First-principles data

formula  symmetry  system  functional  remark  substitution energy [eV]
Sr$_{3}$Fe$_{2}$CoO$_{9}$  #164  Ta substituting for Sr ($\mathrm{Ta_{Sr}}$) (site 1 of 2), 1 in 9  r2SCAN+rVV10  -  1.5
ordered Cd$_{0.8}$Zn$_{0.2}$Se$_{0.2}$Te$_{0.8}$  #119  Al substituting for Cd ($\mathrm{Al_{Cd}}$) (next to 4 Te), 1 in 20  DFT (PBEsol)  doubtful  0.7
BaSiP$_{2}$O$_{8}$  #12  As substituting for P ($\mathrm{As_{P}}$), 1 in 8  hybrid DFT (HSE06)  doubtful: two programs disagree under PBEsol  4.3
Zr$_{2}$CuS$_{4}$  #141  Au substituting for Cu ($\mathrm{Au_{Cu}}$), 1 in 4  hybrid DFT (HSE06)  doubtful: it includes the strain energy of another functional's geometry  1.1
ordered Cd$_{0.25}$Zn$_{0.75}$S$_{0.5}$Se$_{0.5}$  #8  In substituting for Cd ($\mathrm{In_{Cd}}$), 1 in 4  PET-OMat-S+D3(BJ) (machine-learned potential)  -  0.7
AgAlSe$_{2}$  #84  Cd substituting for Al ($\mathrm{Cd_{Al}}$), 1 in 8  BLYP  doubtful: it includes the strain energy of another functional's geometry  2.7
Cd$_{3}$STe$_{2}$  #44  Cl substituting for S ($\mathrm{Cl_{S}}$), 1 in 5  SevenNet-0 (machine-learned potential)  -  -0.6
ordered InP$_{0.75}$Sb$_{0.25}$  #25  Fe substituting for In ($\mathrm{Fe_{In}}$) (next to 2 P and 2 Sb), 1 in 16  DFT (LDA)  doubtful: it includes the strain energy of another functional's geometry  1.7
Zn$_{2}$WO$_{4}$  #15  Ag substituting for Zn ($\mathrm{Ag_{Zn}}$), 1 in 8  DFT (r2SCAN)  -  1.2
Pt$_{2}$CuAl$_{3}$  #115  Ge substituting for Al ($\mathrm{Ge_{Al}}$) (next to 4 Pt), 1 in 12  hybrid DFT (HSE06)  -  0.8
IrNi$_{3}$Si$_{4}$  #146  Co substituting for Ni ($\mathrm{Co_{Ni}}$), 1 in 12  DFT (PBEsol)  -  -0.5
MgPb$_{6}$S$_{7}$  #2  Te substituting for S ($\mathrm{Te_{S}}$) (site 4 of 4), 1 in 14  hybrid DFT (HSE06)  doubtful: it includes the strain energy of another functional's geometry  0.7
pyrochlore Gd$_{2}$Ti$_{2}$O$_{7}$  -  P substituting for O ($\mathrm{P_{O}}$) (next to 4 Gd), 1 in 28  SevenNet-l3i5 (machine-learned potential)  -  7.7
Ag$_{3}$NO$_{3}$Se  #161  Bi substituting for Se ($\mathrm{Bi_{Se}}$), 1 in 4  MACE-MPA-0 (machine-learned potential)  -  0.5
SrHgO$_{2}$  #166  In substituting for Hg ($\mathrm{In_{Hg}}$), 1 in 7  hybrid DFT (HSE06)  doubtful: it includes the strain energy of another functional's geometry  0.3
PbBiO$_{2}$F  #11  Sn substituting for Pb ($\mathrm{Sn_{Pb}}$), 1 in 6  DFT (r2SCAN)  doubtful: it includes the strain energy of another functional's geometry  -0.1
Rh$_{4}$Cu$_{5}$  #139  Ni substituting for Cu ($\mathrm{Ni_{Cu}}$) (next to 4 Cu and 8 Rh), 1 in 15  hybrid DFT (HSE06)  -  0.2
SnSi$_{2}$As$_{4}$  #111  Bi substituting for Sn ($\mathrm{Bi_{Sn}}$), 1 in 4  TM  doubtful: it includes the strain energy of another functional's geometry  0.9
HfSn$_{2}$Pt$_{2}$S$_{10}$  #156  Sb substituting for Sn ($\mathrm{Sb_{Sn}}$) (site 1 of 2), 1 in 6  r2SCAN+rVV10  -  1.3
ZrNiCuSi2  I-4m2  Y substituting for Zr, 1 in 5  rev-vdW-DF2  doubtful: it includes the strain energy of another functional's geometry  -0.2
MgV$_{2}$O$_{4}$  #141  Au substituting for vanadium ($\mathrm{Au_{V}}$), 1 in 8  DFT (r2SCAN)  -  6.7
wurtz-stannite MgCu$_{2}$SiS$_{4}$  -  W substituting for Cu ($\mathrm{W_{Cu}}$), 1 in 8  optB86b-vdW  doubtful: it includes the strain energy of another functional's geometry  4.9
LaScNiS$_{3}$  #11  P substituting for S ($\mathrm{P_{S}}$) (4-fold site), 1 in 12  hybrid DFT (HSE06)  -  0.8
NaCrSe$_{2}$  #160  Cl substituting for Se ($\mathrm{Cl_{Se}}$) (site 2 of 2), 1 in 14  DFT (PBEsol)  -  -0.1
BaAu  #62  Cu substituting for Au ($\mathrm{Cu_{Au}}$), 1 in 16  vdW-DF3-opt1  doubtful: it includes the strain energy of another functional's geometry  1.4
Ta$_{4}$WSe$_{10}$  -  Bi substituting for Ta ($\mathrm{Bi_{Ta}}$) (site 4 of 4) in a sheet, 1 in 8  vdW-DF-cx  doubtful: it includes the strain energy of another functional's geometry  3.2
Ti2NAs  P63/mmc  Bi substituting for Ti, 1 in 16  hybrid DFT (HSE06)  -  7.6
InSbSe  Cm  Te substituting for Se (site 2 of 2), 1 in 12  HSE06+D3(BJ)  doubtful: it includes the strain energy of another functional's geometry  0.5
Cd2SnBr6  C2/m  Hg substituting for Cd, 1 in 8  DFT (LDA)  doubtful: it includes the strain energy of another functional's geometry  1.2
K$_{2}$HfH$_{6}$  #189  Cs substituting for K ($\mathrm{Cs_{K}}$), 1 in 12  hybrid DFT (HSE06)  -  0.6
YAuOSe  #67  N substituting for O ($\mathrm{N_{O}}$), 1 in 8  optB88-vdW  doubtful: it includes the strain energy of another functional's geometry  4.5
Pd$_{9}$In$_{2}$Sb  #123  Cd substituting for In ($\mathrm{Cd_{In}}$), 1 in 8  DFT (PBEsol)  -  0.9